In-Ga-O in the amorphous phase (In:Ga at. ratio 3:1), In atom (neighbours O at 2.03, 2.05, 2.15 and 2.21 Å; nearest metal Ga at 3.12 Å; 2.26 Å from the defect) at an O vacancy (charge +1; the missing O was bonded to 2 In and 1 Ga; nearest metals Ga at 1.7 Å, In at 2.3 Å, In at 2.4 Å, In at 3.1 Å and Ga at 3.5 Å) | HSE06 on r2SCAN geometries (remark: not checked against measurements; a learned potential made the glass; this method's Ga and In couplings were 30 to 70% too small in two measured radicals; the isotropic part lacks core polarization; this form is never the stable one in HSE06) | Fermi contact term for ¹¹⁵In 63.3 MHz | smallest-magnitude principal value of the ¹¹⁵In hyperfine tensor 50.9 MHz | ¹¹⁵In hyperfine coupling tensor principal component (intermediate in magnitude) 54.7 MHz | A_max(¹¹⁵In) (hyperfine principal value of largest magnitude) 84.4 MHz
clean Ir(111) surface, Ti atom (in Cl3Ti; bonded to 3 Cl, and to 3 Ir of the surface) of the adsorbed product of the step TiCl4 → TiCl3* + Cl*, θ = 0.98 nm⁻² | PBEsol ΔSCF on r2SCAN+rVV10 geometries (remark: not checked against measurements; the product may have lower forms; less sure for a transition metal in a compound) | E_B(Ti 2p3/2) + Φ(adsorbate-free surface) − E_B(Ti 2p3/2 of Ti bonded to 4 Cl in gas-phase TiCl4) -3.85 eV
gas-phase ligand exchange TiHCpCl2 + SiH4 → TiH2CpCl + SiH3Cl | CCSD(T)//ωB97X-D3(BJ) (remark: not checked against measurements; the saddle lies below the separated products; its basis overbinds saddles with such heavy atoms, so the barrier is probably too low) | singlet TS enthalpy relative to isolated reactants (T = 298 K) 87.9 kJ mol⁻¹
In-Zn-O in the amorphous phase (In:Zn at. ratio 1:1), 14 O atoms (those within 4 Å of the defect) at an O vacancy (charge 0; the missing O was bonded to 1 In and 3 Zn; nearest metals In at 1.9 Å, Zn at 2.0 Å, Zn at 2.3 Å, Zn at 2.4 Å and In at 2.9 Å) | r²SCAN (remark: not checked against measurements; a learned potential made the glass; it may ionize in a larger cell) | average initial-state O 1s BE shift vs. the same atoms in the defect-free cell 0.04 eV
O vacancy with 2 F atoms added near the interface between HfO2 and GaN(0001), 0.8 Å from the Ga-face GaN (0001) interface (interface 1) into the amorphous HfO2 | r²SCAN (remark: one site in one model; includes a wider rearrangement of the stack; a lower structure may be missing; not checked against measurements) | energy released on binding 2 free F atoms, E_F = E_VBM of GaN 8.27 eV | binding energy relative to 2 free F atoms (positive if bound), Fermi level at mid-gap of GaN 10.63 eV
β-Si3N4(0001) with 6.0 NH2 and 6.0 NH per nm², reaction N-SiH2(NEt2)* + NH3 + NH3 → N-SiH2(NH2)* + HNEt2 + NH3 (co-reactant's ligand exchange; following N-H* + SiH2(NEt2)2 → N-SiH2(NEt2)* + HNEt2; the grafted Si is bonded to one NH of the surface), 1.50 nm² cell | r2SCAN+rVV10 (remark: not checked against measurements) | pre-reaction co-adsorption energy of both molecules, negative if bound -0.70 eV | energy of the separated products relative to the separated reactants 0.14 eV | reaction energy ΔE from non-interacting reactants to adsorbed products, desorption not included -0.62 eV | E_des of both gaseous products 0.76 eV
4H-SiC (P6_3mc), substitutional Cr impurity at the C site (Cr_C), 4H, C(k) site, q = 0, 2 unpaired electrons, off-site Cr resembling an interstitial next to a vacancy, 1e20 defects/cm³, T = 300 K, relaxation-time approximation | PBEsol (partly with r2SCAN force constants) + T-matrix and Boltzmann transport (remark: the same calculation in r2SCAN missed its lab check; leaves out scattering by the defect's spin or reorientation; from a small supercell, whose images affect the defect strongly) | frequency below which phonons carry 50% of the heat 2.3 THz | phonon MFP Λ at κ_cum/κ_L = 50% 1900 nm
clean Si(100)-p(2×2) buckled-dimer surface after addition of 5.1 HBr per nm², recoil ejection of SiH2 from the surface, 6.18 eV center-of-mass recoil of SiH2 along the outward normal, with its Si atom 2.05 Å below the highest atom and 2 Si-Si bonds to the substrate, cell area 1.18 nm², T = 0 K, one trajectory | r2SCAN molecular dynamics | maximum slab-atom displacement d_max as the SiH2 clears the surface 0.58 Å
gas-phase dissociation Se(NH2)(OtBu)⁻ → Se(OtBu) + NH2⁻ | ωB97M-V//ωB97X-D3(BJ) (remark: not checked against measurements) | fragmentation energy at 0 K 2.11 eV
clean Ta(110) surface, Cl atom (bonded to 4 Ta of the surface) of reacted TaCl5 (split into Cl3Ta (on Ta) and 2 × Cl (on Ta)), θ = 0.81 nm⁻² | PBEsol ΔSCF on r2SCAN+rVV10 geometries (remark: its lab check passed, but had no case like this; other products may be lower) | Cl 2p3/2 binding energy (referenced to the Fermi level, calibrated to one measured line) 199.89 eV
orthorhombic nickel silicide (Ni2Si) (Pnma), Ti diffusing interstitially, lattice constants ordered as b < a < c | RPBE on r2SCAN geometries (remark: not checked against measurements; the whole cell distorts, so it may depend on the cell's size) | migration energy along [010] 1.35 eV | migration energy for three-dimensional diffusion 1.81 eV | highest saddle-point energy along the Ti diffusion path relative to bulk Ti 3.83 eV
ZnO, layered hexagonal, buckling suppressed by constraint, Be dopant on 8.33% of cation sites, epitaxial constraint: wurtzite-phase (0001), biaxial strain 0%, single quasirandom configuration, Zn44Be4O48 | DFT-LDA (remark: not checked against measurements) | lattice constant a 3.141 Å | c 4.913 Å
vapor-phase N2H4 addition to CrO2Cl2 producing CrO(NH2NH)(OH)Cl2 | PBE0-D3(BJ)//ωB97X-D3(BJ) (remark: not checked against measurements; spin-contaminated; hybrids probably favor this open-shell state too much) | ΔH_rxn at 298 K -132.3 kJ mol⁻¹
reaction TaH3Cp2(g) + 2 SiH3N(CH3)2(g) → TaSi2(s) + 2 CpH(g) + 2 CH3NCH2(g) + 9/2 H2(g) | rev-vdW-DF2 (remark: this method missed its lab check, putting depositions too far uphill) | ΔE_rxn (electronic) 2.30 eV | reaction free energy ΔG(T = 200 °C, p_i = 1 bar for each gas) -1.54 eV | reaction free energy ΔG(T = 300 °C, p_i = 1 bar for each gas) -2.25 eV | reaction free energy ΔG(T = 400 °C, p_i = 1 bar for each gas) -2.96 eV
the reaction C2H4* → 2 CH2* on Si-terminated PtSi(011) (axes b < a < c) precovered with 15.8 Si per nm², 1.58 nm² cell | rev-vdW-DF2 (remark: this method missed its lab check on clean surfaces' barriers; the barrier may be too high, as the path starts above the reactants' lowest state; the surface itself rearranges; the search may have missed a lower arrangement of the layer) | reverse reaction barrier with respect to separately adsorbed products 2.38 eV | transition-state energy referenced to the vapor-phase reactant 0.62 eV | ΔE_TS relative to the clean surface (gas-phase reference for both) 0.12 eV
SiO2(101) (α-cristobalite, single SiOH: 4.9 nm⁻²), Sb atom (in C4H11N2Sb; bonded to 2 N, and to O of the surface) of the adsorbed product of the step O-Sb(NMe2)2* + H → O-Sb(NMe2)(NMeCH2)* + H2 (earlier: Sb(NMe2)3 binds at O-H and loses NMe2 as HNMe2), θ = 0.61 nm⁻² | r2SCAN on r2SCAN+rVV10 geometries (remark: the product may have lower forms; less sure, as electrons probably drifted into a level that the hole pulls down) | Sb Bader charge (core-hole state, incl. hole charge) 1.91 e | m_spin at the Sb site (core hole present) 0.14 Bohr magnetons | increase in the adsorbate's Bader electron population with the core hole (an overestimate of the charge transfer) 0.19
antipolar orthorhombic (Pbca) ZrO2 with N on 1.56% of the anion sites and F on 1.56% of the anion sites, σ = 0, Zr32O62NF supercell | GGA-PBEsol (remark: not checked against measurements) | calculated energy gap (counting any defect levels) 3.43 eV
Cl diffusion along the coincidence interface of Cu(111) with β-Si3N4(0001), matched at 9:1 surface cells, rotated by 0°, Si3N4 strained by -0.3% and -0.3% | GGA-PBEsol (remark: the same calculation in r2SCAN missed its lab check; an idealized interface) | substitutional chlorine energy relative to the most stable chlorine state there 0.00 eV | energy of the Cl–vacancy complex on Cu sites above the most stable Cl configuration there 0.07 eV | excess energy of interstitial or interstitialcy Cl over the most favorable Cl state there 0.62 eV
the gas-phase dissociation P(NEt2)2(OH) → P(NEt2)2 + OH | B2GP-PLYP-D3(BJ)//ωB97X-D3(BJ) (remark: not checked against measurements) | 0 K bond dissociation energy 4.06 eV
gas-phase dissociative electron attachment e⁻ + MoCl(PMe3) → Mo(PMe3)⁻ (as loosely held pieces) + Cl | ωB97M-V//ωB97X-D3(BJ) (remark: not checked against measurements) | minimum energy thermochemically required for the reaction at 0 K 4.61 eV
ordinary As-As bond with 2 additional fluorine atoms close to the interface between an Al2O3 overlayer and As-terminated GaAs(001), 1.0 Å into the GaAs from its upper (001) interface with Al2O3, arsenic-terminated (interface 1) | TASK (remark: one site in one model; a metastable level in HSE06; the passivant doesn't stay bonded at the defect; the defect moves or rebonds away from this site; the same calculation in HSE06 missed its lab check) | (0/-1) charge transition level above the VBM of GaAs 0.32 eV
clean Ge(001)-(2×1) surface, gain peak (mostly the antisymmetric C-H stretch of CH3 bonded to Si) in the infrared difference spectrum (after less before, reacting groups only, field normal to the surface, 20 cm-1 line width) of the step SiH3CH3(g) → SiH2CH3* + H* (at the two atoms of one dimer (bare Ge and bare Ge)), A_cell = 2.6 nm² | r2SCAN+rVV10 (remark: not checked against measurements; the product may have lower forms) | IR intensity increase ΔI per cell, as one line of the same peak height 3.0 km/mol
Si dangling bond (backed by three C) with added OH near the interface of Al2O3 on 4H-SiC(0001), at a depth of 0.9 Å in 4H-SiC, measured from interface 1 between its Si face (0001) and Al2O3 | r²SCAN (remark: one site in one model; the passivant also bonds to other atoms; its depth differs with its charge; this method missed its lab check) | oxygen-hydrogen bond length, charge state 0 0.982 Å | harmonic wavenumber of the O-H stretching vibration for charge state 0 3392 cm^-1 | O-H stretch wavenumber with anharmonic correction, charge 0 3124 cm^-1 | harmonic O-D bond-stretching wavenumber, charge state q = 0 2469 cm^-1 | anharmonic ν(O-D), q = 0 2328 cm^-1
In-Zn-O in the amorphous phase (In:Zn at. ratio 1:3), Zn atom (bonded to 4 O at 1.96 to 2.04 Å) (the higher in coupling of 2 such), pristine structure from quench run 6 | HSE06 on r2SCAN geometries (remark: such values missed their lab check; a learned potential made the glass) | C_Q(⁶⁷Zn) 11.7 MHz
amorphous 1:1:2 indium-gallium-zinc oxide, O atom (bonded to 1 In and 2 Zn; to 2 In and 2 Zn without the defect; 2.14 Å from the defect) at an O vacancy (charge 0; the missing O was bonded to 1 In and 2 Zn; nearest metals Zn at 1.9 Å, Zn at 2.0 Å, Ga at 2.7 Å, In at 2.7 Å and Zn at 3.5 Å) | r²SCAN (remark: not checked against measurements; a learned potential made the glass; with the core hole its sign may differ) | O 1s BE shift (initial state only) vs. mean O BE of the defect-free film 0.43 eV | initial-state O 1s core-level binding energy shift relative to the same atom in the defect-free structure 0.61 eV
monoclinic HfO2(010) between W(110) electrodes with 5.6 more O per nm², W atom (bonded to 1 H at 1.87 Å and 10 W at 2.61 to 3.27 Å; bonded to the added H; in the electrode's outer plane) at H on O's site (1.8 Å into the monoclinic HfO2(010) from the electrode's outer plane) in a stack | LAK ΔSCF on r2SCAN geometries (remark: atoms' shifts narrowly missed their lab check; one small model of the interface; includes a wider rearrangement of the stack) | W 4f core-level shift relative to the same atom in the defect-free structure -0.50 eV
a free-standing (011) film of 8 cation layers cut from polar orthorhombic (Pca21) ZrO2, polar axis c, at -1.5% biaxial strain, bare | r2SCAN+rVV10 (remark: not checked against measurements; it may have no barrier to the lower form; only metastable) | average bond length in cation layer 7 from the positive polar surface 2.127 Å | average bond length in cation layer 8 from the positive polar surface 2.086 Å
Ge dangling bond with mixed back-bonding (two Si, one Ge) near SiO2-covered relaxed Si0.5Ge0.5(001), 0.5 Å into the Si0.5Ge0.5 from interface 2, total charge +1, reaction: Ge-H + H on an anion → bare Ge + H2 | HSE (remark: one path at one site in one model; this method missed its lab check) | reactant-state energy relative to the separated neutral dangling bond, H2 gas molecule and hole at the top of the Si0.5Ge0.5 valence band 0.11 eV | energy of the transition structure minus the summed energies of a lone neutral dangling bond, a gas-phase H2 molecule and a hole at the Si0.5Ge0.5 VB maximum 0.75 eV | final-state energy relative to the isolated neutral dangling bond, gas-phase H2 and a hole at the Si0.5Ge0.5 VBM 0.43 eV
2H-WS2 (P63/mmc) with Sn on 4.17% of the W sites (7.7×10²⁰ cm⁻³), bulk layered crystal, periodic array of neutral dopants, at the undoped r2SCAN+rVV10 lattice, no spin-orbit coupling | r2SCAN on r2SCAN+rVV10 geometries (remark: not checked against measurements; its carriers are neither clearly free nor bound) | K→H conduction valley energy at fraction 0.25 relative to the conduction band edge (undoped host) 0.168 eV | doped-minus-undoped energy of the conduction valley at 0.25 of the way from K to H relative to the conduction band edge -0.037 eV
CH2CHCH2* dissociation to CH2CCH2* + H* over Si-precovered, Si-terminated NiSi2(111) (2.6 adatoms/nm²), lateral cell area: 1.15 nm² | optB88-vdW//rev-vdW-DF2 (remark: the same calculation in rev-vdW-DF2 missed its lab check on clean surfaces' barriers; the surface itself rearranges) | E_TS − E_IS, with the adsorbed reactant as initial state 1.63 eV | reverse reaction barrier with respect to separately adsorbed products 1.62 eV | ΔE_TS relative to the clean surface (gas-phase reference for both) 0.41 eV
Ti_3 cluster on TiN(111) with NH at 100% of the next-layer N sites, putative ground state, reactive adsorption included | RPBE (remark: the same calculation in r2SCAN+rVV10 missed its lab check; it reacts with the surface, and a lower structure may well be missing; an idealized termination) | per-atom dissociation energy of the supported cluster into isolated adatoms 0.31 eV
amorphous In-Zn oxide (In:Zn = 5:1), O atom (bonded to 4 In; 3.45 Å from the defect) at an O vacancy holding one H (charge +1; as H on metal; the missing O was bonded to 3 In; nearest metals In at 1.9 Å, In at 2.0 Å, In at 2.1 Å, Zn at 3.5 Å and In at 3.5 Å) | r²SCAN (remark: not checked against measurements; a learned potential made the glass; without the cell's charged background, about 0.2 eV higher per unit of positive charge; with the core hole its sign may differ) | O 1s BE shift (initial state only) vs. mean O BE of the defect-free film 0.00 eV | initial-state O 1s core-level binding energy shift relative to the same atom in the defect-free structure -0.24 eV